Simulation summary

At the scalar-relativistic Hartree-Fock level, the gallium–hafnium neutral-atom pair in isolation (lowest-lying state found, measured from the free-atom dissociation limit) (remark: not checked against measurements; lacks spin-orbit coupling, which matters here) shows a potential energy of interaction with the atoms 1 Å apart of 169.3 eV, a potential energy of interaction with the atoms 1.1 Å apart of 108.9 eV, a potential energy of interaction with the atoms 1.2 Å apart of 71.36 eV, a potential energy of interaction with the atoms 1.3 Å apart of 47.21 eV, a potential energy of interaction with the atoms 1.4 Å apart of 31.59 eV and a potential energy of interaction with the atoms 1.5 Å apart of 21.42 eV.
At the HSE06-D3(BJ)//r²SCAN+rVV10 level, an inhibitor layer of pyrrole (bound by pyrrole + OH* → C4H4N* + H2O) on OH-terminated amorphous SiO₂ (4.1 OH nm⁻²) (1.45 nm² supercell) (remark: r2SCAN+rVV10 missed its lab check on layers' densities and losses; one patch of a glass that a learned potential made; the full layer is unfavourable at 200 °C and 100 Pa; the slab has a lower form; this layer may not form) shows an incremental reaction energy per molecule from 2.1 to 2.8 molecules per nm² of 0.70 eV and an incremental reaction energy per molecule from 2.8 to 3.4 molecules per nm² of 1.06 eV.
According to PBE0-D3(BJ)//ωB97X-D3(BJ), the gas-phase ion-pair formation e⁻ + Si(allyl)(OMe)3 → Si(allyl)(OMe)2⁺ (rearranged) + OCH3⁻ + e⁻ (remark: not checked against measurements) has a 0 K thermochemical limit for the reaction of 9.52 eV.
At the scalar-relativistic r²SCAN level, an isolated pair of neutral Mn and Xe atoms (lowest electronic state found, relative to the separate atoms) (remark: not checked against measurements) shows a potential energy of interaction with the atoms 0.3 Å apart of 8416.5 eV, a potential energy of interaction with the atoms 0.35 Å apart of 5694.6 eV, a potential energy of interaction with the atoms 0.4 Å apart of 4002.7 eV, a potential energy of interaction with the atoms 0.45 Å apart of 2883.8 eV, a potential energy of interaction with the atoms 0.5 Å apart of 2078.4 eV and a potential energy of interaction with the atoms 0.6 Å apart of 1121.7 eV.
At the LC-ωPBE-D3(BJ)/SMD//B3LYP-D4 level, the aqueous reaction Si(CH3)2(OCH3)(CH2OC(O)(C(CH3)(=CH2))) + H2O → Si(OH)(CH3)2(CH2OC(O)(C(CH3)(=CH2))) + CH3OH (1 M in pure H2O, no dissociation, no explicit solvent waters) (remark: checked against only a few measurements) shows a free-energy change ΔG from reactants to products at 25 °C of -10.3 kJ mol⁻¹.
According to DFT (PBEsol), vacancy-compensated Fe-doped HfO₂ (monoclinic, P21/c) with 12.5% Fe on cation sites and 3.12% vacancies on O sites (fully relaxed Hf₂₈Fe₄O₆₂ supercell, one special quasi-random structure) (remark: not checked against measurements) has a ⟨ε∞⟩ of 5.24.
At the r²SCAN+rVV10 level, a slab model of the tetragonal Hf₀.₅Zr₀.₅O₂ (110) surface (P42/nmc, free-standing, 6 cation layers) (Miller indices referred to a 3.6 × 3.6 × 5.2 Å cell, alternating Hf and Zr planes, 1 H₂O adsorbed per 26 Å² cell on each surface) (remark: the same calculation in HSE06 missed its lab check; it may have no barrier to the lower form; sensitive to the arrangement of H; only metastable; the k-mesh can miss a band edge) shows a mean bulk-based ionization potential (IP) of the top and bottom surfaces of 7.19 eV.
At the transition-state theory with Eckart tunneling on PW6B95-D3(BJ)//ωB97X-D3(BJ) level, the gas-phase oxidative addition Rh(acac)(cod) + H2 → RhH2(acac)(cod) (acac: acetylacetonate, cod: 1,5-cyclooctadiene) (remark: the same calculation in ωB97M-V missed its lab check on rates; may be far slower at low pressure) shows a base-10 logarithm of the limiting high-pressure rate constant k∞ in cm³ molecule⁻¹ s⁻¹ at 100 °C of -25.0, a base-10 logarithm of the limiting high-pressure rate constant k∞ in cm³ molecule⁻¹ s⁻¹ at 200 °C of -22.3, a base-10 logarithm of the limiting high-pressure rate constant k∞ in cm³ molecule⁻¹ s⁻¹ at 300 °C of -20.4 and a base-10 logarithm of the limiting high-pressure rate constant k∞ in cm³ molecule⁻¹ s⁻¹ at 400 °C of -19.1.